Computed values

Ta in P42/mnm, diffusion of interstitial iron by DFT-r2SCAN => Bader charge on Fe at the saddle point -1.28 e, Fe magnetic moment at the saddle point 0.29 Bohr magnetons, relaxation volume at the saddle point 14.9 Å^3, d_min(Fe-Ta) at the TS 2.22 Å